When MgSc2Fe in P4/mmm is calculated with LDA (remark: doubtful), the mean Fermi velocity ⟨v<sub>F</sub>⟩ is 3.041 10⁵ m/s.
We ran r²SCAN on FeCr<sub>2</sub> in No. 69 and found that its mean Fermi velocity ⟨v<sub>F</sub>⟩ is 4.235 10⁵ m/s.
We ran vdW-DF2 on SnPtMg<sub>2</sub> in No. 123 and found that its mean Fermi velocity ⟨v<sub>F</sub>⟩ is 8.118 10⁵ m/s, its G<sub>H</sub> is 4.99 GPa, its Young's modulus (Voigt–Reuss–Hill average) is 14.47 GPa, its single-crystal elastic constant C11 is 61.64 GPa, its single-crystal elastic constant C12 is 55.12 GPa and its single-crystal elastic constant C13 is 37.78 GPa.
When In3Te in P4/mmm is calculated with BLYP, the mean Fermi velocity ⟨v<sub>F</sub>⟩ is 9.069 10⁵ m/s.
When FeMoTa<sub>2</sub> in No. 225 is calculated with MGGAC (remark: doubtful), the mean Fermi velocity ⟨v<sub>F</sub>⟩ is 3.983 10⁵ m/s.
We ran HSE on Hf2ZnIn in P4/mmm (remark: doubtful) and found that its mean Fermi velocity ⟨v<sub>F</sub>⟩ is 3.694 10⁵ m/s.
When γ-zirconium monohydride in No. 131 is calculated with WC (remark: doubtful), the mean Fermi velocity ⟨v<sub>F</sub>⟩ is 3.126 10⁵ m/s.
When VCrFe2 in F-43m is calculated with SOGGA (remark: doubtful), the mean Fermi velocity ⟨v<sub>F</sub>⟩ is 2.029 10⁵ m/s.